DFT results

Q: What does r2SCAN meta-GGA give for Ti5CN4 (space group R-3m)?
A: The bulk elastic modulus is 290 GPa.

Q: What does r2SCAN meta-GGA give for Tm3GaN (space group Pm-3m)?
A: The bulk elastic modulus is 106 GPa.